ordered Sc$_{0.25}$Ga$_{0.5}$Al$_{0.25}$N in #38 by evGW0@r2SCAN → calculated E$_g$ (direct) 4.190 eV